According to r2SCAN meta-GGA, HgGa4P4Se [R3m, #160] has a calculated bandgap of 1.2 eV. According to DD-r2SCANH with spin-orbit coupling, MgZnO2 [Pmc2_1, #26] has a calculated bandgap of 5.3 eV. As measured, Mg0.5Zn0.5O (alloy) has a band gap of 4.5 eV (film, metastable solid solution).